We ran r²SCAN on a neutral Si vacancy (site 2 of 3) in GeSi5C5Sn in P2 (24-atom cell, from the pure elements) and found that its formation energy is 2.31 eV. When a V<sub>Ga</sub><sup>0</sup> center (site 2 of 7) in Ga<sub>7</sub>P<sub>4</sub>As<sub>2</sub>Sb in Cm, no. 8 (42-atom simulation cell, with respect to the elemental phases) is calculated with PET-OMat-S+D3(BJ) (machine-learned potential), the formation energy is 3.52 eV. We ran PET-OMAD-S (machine-learned potential) on a neutral strontium monovacancy in trigonal SrHfB2C2 in P-3m1, #164 (pure-element reservoirs, 24-atom supercell) and found that its formation energy is -0.85 eV. When a V<sub>O</sub><sup>0</sup> center in CuO in P4<sub>2</sub>/mmc, no. 131 (in-plane strain: +1.5% biaxial, plane: (001), cell size: 32 atoms, μ_Cu at the Cu-rich limit) is calculated with revTPSS (remark: doubtful: it includes the strain energy of another functional's geometry), the formation energy is 0.91 eV. When a H<sub>i</sub><sup>0</sup> center in NaAcFeH<sub>6</sub> in P3m1, no. 156 (27-atom simulation cell, with respect to the elemental phases) is calculated with GGA-PBEsol, the formation energy is 0.33 eV. When a H<sub>i</sub><sup>0</sup> center in ZnSnO<sub>3</sub> in R32, no. 155 (40-atom simulation cell, with respect to the elemental phases) is calculated with DFT-LDA (remark: doubtful: it includes the strain energy of another functional's geometry), the formation energy is 0.39 eV. We ran PET-OMAD-S (machine-learned potential) on a Ge<sub>Cu</sub><sup>0</sup> center (site 2 of 3) in La<sub>2</sub>AgCu<sub>4</sub>Ge<sub>3</sub> in P-4m2, no. 115 (30-atom simulation cell, with respect to the elemental phases) and found that its formation energy is -0.05 eV. We ran HSE on a neutral Ba vacancy (site 1 of 2) in Ba3LaSn2O9 in P-3m1 (30-atom cell, from the pure elements) (remark: doubtful: it includes the strain energy of another functional's geometry) and found that its formation energy is 10.94 eV. We ran r²SCAN on a V<sub>Ge</sub><sup>0</sup> center (site 1 of 7) in ordered Sn<sub>0.5</sub>Ge<sub>0.5</sub> in R3m, no. 160 (Sn-rich environment, 42 atoms per supercell) and found that its formation energy is 2.23 eV. We ran r2SCAN+D3(BJ)-ATM on a La<sub>Zr</sub><sup>0</sup> center (site 2 of 2) in La<sub>4</sub>Zr<sub>3</sub>O<sub>12</sub> in R-3, no. 148 (38-atom simulation cell, with respect to the elemental phases) and found that its formation energy is 3.97 eV. When a neutral Sc-on-Rh antisite (next to 8 Sc) in Sc4Rh5In in P4/mmm (40-atom cell, from the pure elements) is calculated with SevenNet-l3i5 (machine-learned potential), the formation energy is 2.53 eV. When a neutral C vacancy (site 3 of 4) in Hf6NbC7 in R-3m (42-atom cell, from the pure elements) is calculated with OFR2 (remark: doubtful: it includes the strain energy of another functional's geometry), the formation energy is 1.54 eV. When a neutral O interstitial in Hf5C4N in C2/m (30-atom cell, from the pure elements) is calculated with SevenNet-l3i5 (machine-learned potential), the formation energy is 0.72 eV. We ran PET-OMat-S (machine-learned potential) on a V<sub>In</sub><sup>0</sup> center in ordered In<sub>0.2</sub>Al<sub>0.8</sub>P in I-4m2, no. 119 (50-atom simulation cell, with respect to the elemental phases) and found that its formation energy is 3.73 eV. When a neutral Zn vacancy in ZnAl2SeTe3 in P1 (35-atom cell, from the pure elements) is calculated with r2SCAN+D3(BJ) (remark: doubtful: it includes the strain energy of another functional's geometry), the formation energy is 2.66 eV. When a Bi<sub>Te</sub><sup>0</sup> center in La<sub>3</sub>Bi<sub>2</sub>Te in P-3m1, no. 164 (24-atom simulation cell, with respect to the elemental phases) is calculated with r²SCAN, the formation energy is 1.01 eV. We ran r2SCAN+rVV10 on a Ge<sub>Ni</sub><sup>0</sup> center in CoNiZnGe in F-43m, no. 216 (32-atom simulation cell, with respect to the elemental phases) (remark: doubtful: it includes the strain energy of another functional's geometry) and found that its formation energy is 3.23 eV. We ran PET-OMat-S (machine-learned potential) on a V<sub>Ni</sub><sup>0</sup> center (5-fold site) in Ca<sub>2</sub>Ni<sub>3</sub>CuGa<sub>4</sub> in P-4m2, no. 115 (30-atom simulation cell, with respect to the elemental phases) and found that its formation energy is 0.77 eV. When a neutral O vacancy (site 2 of 2) in La4Cu3S4O4 in Fmm2 (30-atom cell, from the pure elements) is calculated with r²SCAN, the formation energy is 3.41 eV. When a Ga<sub>Ag</sub><sup>0</sup> center in La<sub>2</sub>AgGa<sub>2</sub> in C2/m, no. 12 (30-atom simulation cell, with respect to the elemental phases) is calculated with GGA-PBEsol, the formation energy is -0.63 eV. We ran HSE on a V<sub>Mg</sub><sup>0</sup> center in Sr<sub>3</sub>Mg<sub>2</sub>In<sub>9</sub> in C2/m, no. 12 (28-atom simulation cell, with respect to the elemental phases) (remark: doubtful: it includes the strain energy of another functional's geometry) and found that its formation energy is 0.45 eV. We ran SevenNet-l3i5 (machine-learned potential) on a neutral Sn vacancy in La3CoAl3Sn2 in P31m (27-atom cell, from the pure elements) and found that its formation energy is 1.41 eV. We ran r2SCAN+SOC on a H<sub>i</sub><sup>0</sup> center in TaNb<sub>5</sub>P<sub>6</sub> in C2, no. 5 (36-atom simulation cell, with respect to the elemental phases) (remark: doubtful: it includes the strain energy of another functional's geometry) and found that its formation energy is -0.20 eV. We ran r2SCAN+D3(BJ) on a neutral Sn vacancy in CdAl2SnO6 in R3 (40-atom cell, from the pure elements) and found that its formation energy is 10.69 eV.